Simulation summary

crystal	symmetry	theory	T<sub>C</sub> (energy-mapping method) [K]
monoclinic F6 Ti1 V1	P2<sub>1</sub>/c	r2SCAN+U fit to orders, Monte Carlo	62